DFT results

Formula	Symmetry	Case	Method	Remark	⁹¹Zr dipolar hyperfine term T (A∥ = a_iso + 2T) [MHz]
monoclinic ZrO2	P21/c, No. 14	F-vacancy pair (F_{O}–V_{O}), charge 0, spin 1/2, on the O site with 4 Zr at a mean 2.21 Å and the O site with 3 Zr at a mean 2.09 Å, about C1 symmetry, nucleus: Zr with 6 O at 2.09 to 2.26 Å, 3.34 Å from the atom with the most spin	r2SCAN on HSE06 geometries	hardly checked against measurements for such a metal; the orbital term is left out, and may be large; the isotropic part lacks core polarization; in a test radical the isotropic part was over 25% off the all-electron value	-6.53
ordered Hf0.5Zr0.5O2	Pc, No. 7	vacancy-H pair (V_{O}–H_{i}), polar orthorhombic phase, Hf and Zr in alternate (001) planes, charge -2, spin 1/2, on the O site with 1 Hf and 2 Zr at a mean 2.11 Å, about C1 symmetry, nucleus: Zr with 1 H at 1.99 Å and 6 O at 2.12 to 2.48 Å, with the most spin	r2SCAN on HSE06 geometries	hardly checked against measurements for such a metal; the orbital term is left out, and may be large; the isotropic part lacks core polarization; in a test radical the isotropic part was over 25% off the all-electron value	-12.5